With DFT (PBEsol), we obtain for a substitutional tungsten impurity at the Σ5 (210)[001] symmetric tilt grain boundary in face-centered cubic copper (areal density of 1 W per 0.14 nm² of interface, extension normal to the interface at 0 K, in-plane cell vectors frozen, 30-site bicrystal, minimum width 3.6 Å, interfaces 12 Å apart, strain relative to the W-free bicrystal length, tensile stress positive) a normal stress (at 18% strain) of 21.5 GPa, a normal stress (at 21% strain) of 22.5 GPa, a normal stress (at 24% strain) of 22.9 GPa, a normal stress (at 27% strain) of 23.0 GPa, a normal stress (at 27.75% strain) of 23.0 GPa and a normal stress (at 28.5% strain) of 22.8 GPa.